DFT results

Calculations on YBiO3 [C2/m] with r2SCAN meta-GGA yield a ⟨q_Bader⟩(Y) of 2.21 e, a ⟨q_Bader⟩(Bi) of 1.87 e and a ⟨q_Bader⟩(O) of -1.36 e.

Calculations on monoclinic C15H10F3NO2 [P2_1, monoclinic] with r2SCAN+rVV10 yield a ⟨q_Bader⟩(C) of 0.26 e, a ⟨q_Bader⟩(H) of 0.08 e, a ⟨q_Bader⟩(O) of -0.96 e, a ⟨q_Bader⟩(N) of -0.76 e and a ⟨q_Bader⟩(F) of -0.67 e.

With r2SCAN+U, we obtain for monoclinic AcK3O9Pu2 [C2, monoclinic] a ⟨q_Bader⟩(K) of 0.86 e, a ⟨q_Bader⟩(Ac) of 2.29 e, a ⟨q_Bader⟩(Pu) of 2.68 e and a ⟨q_Bader⟩(O) of -1.14 e.

Calculations on monoclinic C8H12Cl4N4Sn [P2_1/c, monoclinic] with r2SCAN+rVV10 yield a ⟨q_Bader⟩(Sn) of 1.93 e, a ⟨q_Bader⟩(C) of 0.41 e, a ⟨q_Bader⟩(N) of -1.32 e, a ⟨q_Bader⟩(H) of 0.15 e and a ⟨q_Bader⟩(Cl) of -0.44 e.

Calculations on orthorhombic Ag5Y6Zn [Cmmm, orthorhombic] with r2SCAN meta-GGA yield a ⟨q_Bader⟩(Y) of 1.58 e, a ⟨q_Bader⟩(Ag) of -1.61 e and a ⟨q_Bader⟩(Zn) of -1.41 e.

Calculations on orthorhombic As4K2Zn5 [Cmcm, orthorhombic] with r2SCAN meta-GGA yield a ⟨q_Bader⟩(K) of 0.79 e, a ⟨q_Bader⟩(Zn) of 0.54 e and a ⟨q_Bader⟩(As) of -1.06 e.

With r2SCAN+rVV10, we obtain for CsSnIBr2 [P4/mmm] a ⟨q_Bader⟩(Cs) of 0.88 e, a ⟨q_Bader⟩(Sn) of 1.11 e, a ⟨q_Bader⟩(I) of -0.61 e and a ⟨q_Bader⟩(Br) of -0.69 e.

With r2SCAN meta-GGA, we obtain for MoNi6Cu [P4/mmm] a ⟨q_Bader⟩(Mo) of 0.81 e, a ⟨q_Bader⟩(Ni) of -0.14 e and a ⟨q_Bader⟩(Cu) of 0.02 e.

With r2SCAN+rVV10, we obtain for monoclinic Cl6Cs2GaY [P2_1/c, monoclinic] a ⟨q_Bader⟩(Cs) of 0.89 e, a ⟨q_Bader⟩(Y) of 2.16 e, a ⟨q_Bader⟩(Ga) of 0.77 e and a ⟨q_Bader⟩(Cl) of -0.78 e.

With r2SCAN+rVV10, we obtain for orthorhombic LiNpRbSe3 [Cmcm, orthorhombic] a ⟨q_Bader⟩(Rb) of 0.82 e, a ⟨q_Bader⟩(Li) of 0.86 e, a ⟨q_Bader⟩(Np) of 1.91 e and a ⟨q_Bader⟩(Se) of -1.19 e.

With r2SCAN+rVV10, we obtain for C16H14CaN2O4 [C2/c] a ⟨q_Bader⟩(Ca) of 1.65 e, a ⟨q_Bader⟩(C) of 0.33 e, a ⟨q_Bader⟩(O) of -1.31 e, a ⟨q_Bader⟩(N) of -1.32 e and a ⟨q_Bader⟩(H) of 0.06 e.

Calculations on Sr2AuTe [Cmcm] with r2SCAN+rVV10 yield a ⟨q_Bader⟩(Sr) of 1.42 e, a ⟨q_Bader⟩(Au) of -1.35 e and a ⟨q_Bader⟩(Te) of -1.49 e.

With r2SCAN meta-GGA, we obtain for monoclinic FeMn2 [C2/c, monoclinic] a ⟨q_Bader⟩(Mn) of 0.15 e and a ⟨q_Bader⟩(Fe) of -0.30 e.

With r2SCAN meta-GGA, we obtain for Y4Pd3Ag [Pmm2] a ⟨q_Bader⟩(Y) of 1.64 e, a ⟨q_Bader⟩(Pd) of -1.70 e and a ⟨q_Bader⟩(Ag) of -1.44 e.

Calculations on monoclinic AsCaFrO4 [P2_1/m, monoclinic] with r2SCAN meta-GGA yield a ⟨q_Bader⟩(Fr) of 0.90 e, a ⟨q_Bader⟩(Ca) of 1.63 e, a ⟨q_Bader⟩(As) of 2.73 e and a ⟨q_Bader⟩(O) of -1.32 e.

Calculations on monoclinic CoPdSe4 [P2_1/c, monoclinic] with r2SCAN meta-GGA yield a ⟨q_Bader⟩(Co) of 0.61 e, a ⟨q_Bader⟩(Pd) of 0.24 e and a ⟨q_Bader⟩(Se) of -0.21 e.

With r2SCAN meta-GGA, we obtain for tetragonal Ge4Pt3ScSr2 [P-4m2, tetragonal] a ⟨q_Bader⟩(Sr) of 1.41 e, a ⟨q_Bader⟩(Sc) of 1.54 e, a ⟨q_Bader⟩(Pt) of -1.24 e and a ⟨q_Bader⟩(Ge) of -0.16 e.

With r2SCAN meta-GGA, we obtain for monoclinic silver hexafluoroaluminate [C2/m, monoclinic] a ⟨q_Bader⟩(Ag) of 0.78 e, a ⟨q_Bader⟩(Al) of 2.63 e and a ⟨q_Bader⟩(F) of -0.83 e.

With r2SCAN meta-GGA, we obtain for hexagonal Ga2Pr [P6/mmm, hexagonal] a ⟨q_Bader⟩(Pr) of 1.47 e and a ⟨q_Bader⟩(Ga) of -0.73 e.

With r2SCAN meta-GGA, we obtain for hexagonal Ir3Ni3Ru [P6_3/m, hexagonal] a ⟨q_Bader⟩(Ni) of 0.19 e, a ⟨q_Bader⟩(Ru) of 0.31 e and a ⟨q_Bader⟩(Ir) of -0.29 e.

With r2SCAN meta-GGA, we obtain for monoclinic CoCsHfS3 [P2_1/m, monoclinic] a ⟨q_Bader⟩(Cs) of 0.82 e, a ⟨q_Bader⟩(Co) of 0.57 e, a ⟨q_Bader⟩(Hf) of 2.18 e and a ⟨q_Bader⟩(S) of -1.19 e.

Calculations on hexagonal Ag2HfZn3 [P6/mmm, hexagonal] with r2SCAN meta-GGA yield a ⟨q_Bader⟩(Hf) of 1.57 e, a ⟨q_Bader⟩(Ag) of -0.72 e and a ⟨q_Bader⟩(Zn) of -0.04 e.

Calculations on orthorhombic GdCo2CmO6 [Pmc2_1, orthorhombic] with r2SCAN+U yield a ⟨q_Bader⟩(Gd) of 2.17 e, a ⟨q_Bader⟩(Co) of 1.54 e, a mean net atomic charge of curium from Bader analysis of 2.13 e and a ⟨q_Bader⟩(O) of -1.23 e.

Calculations on orthorhombic AuPdRhSn [Pmmm, orthorhombic] with r2SCAN meta-GGA yield a ⟨q_Bader⟩(Rh) of -0.28 e, a ⟨q_Bader⟩(Pd) of -0.23 e, a ⟨q_Bader⟩(Au) of -0.40 e and a ⟨q_Bader⟩(Sn) of 0.91 e.

With r2SCAN meta-GGA, we obtain for rhombohedral CaH12Sr6 [R-3, rhombohedral] a ⟨q_Bader⟩(Sr) of 1.42 e, a ⟨q_Bader⟩(Ca) of 1.43 e and a ⟨q_Bader⟩(H) of -0.82 e.

Calculations on HfTiMnIn [P4mm] with r2SCAN meta-GGA yield a ⟨q_Bader⟩(Hf) of 0.90 e, a ⟨q_Bader⟩(Ti) of 0.97 e, a ⟨q_Bader⟩(Mn) of -0.96 e and a ⟨q_Bader⟩(In) of -0.91 e.

Calculations on trigonal cesium hexachloroprotactinate(IV) [P-3m1, trigonal] with r2SCAN+rVV10 yield a ⟨q_Bader⟩(Cs) of 0.88 e, a ⟨q_Bader⟩(Pa) of 2.48 e and a ⟨q_Bader⟩(Cl) of -0.71 e.

Calculations on monoclinic Ag5AuTe3 [C2/c, monoclinic] with r2SCAN meta-GGA yield a ⟨q_Bader⟩(Ag) of 0.19 e, a ⟨q_Bader⟩(Au) of -0.20 e and a ⟨q_Bader⟩(Te) of -0.26 e.

Calculations on orthorhombic EuRbS4Si [P2_12_12_1, orthorhombic] with r2SCAN+rVV10 yield a ⟨q_Bader⟩(Rb) of 0.85 e, a ⟨q_Bader⟩(Eu) of 1.79 e, a ⟨q_Bader⟩(Si) of 2.71 e and a ⟨q_Bader⟩(S) of -1.34 e.

Calculations on monoclinic Cr3Se6Tl2 [C2/m, monoclinic] with r2SCAN meta-GGA yield a ⟨q_Bader⟩(Tl) of 0.61 e, a ⟨q_Bader⟩(Cr) of 1.25 e and a ⟨q_Bader⟩(Se) of -0.83 e.

Calculations on hexagonal Cs2O3Os [P6_3/mmc, hexagonal] with r2SCAN+rVV10 yield a ⟨q_Bader⟩(Cs) of 0.87 e, a ⟨q_Bader⟩(Os) of 1.44 e and a ⟨q_Bader⟩(O) of -1.06 e.

With r2SCAN+rVV10, we obtain for triclinic C8H11Cl2NPtSe [P-1, triclinic] a ⟨q_Bader⟩(N) of -1.05 e, a ⟨q_Bader⟩(H) of 0.14 e, a ⟨q_Bader⟩(Pt) of 0.46 e, a ⟨q_Bader⟩(C) of -0.04 e, a ⟨q_Bader⟩(Se) of 0.48 e and a ⟨q_Bader⟩(Cl) of -0.57 e.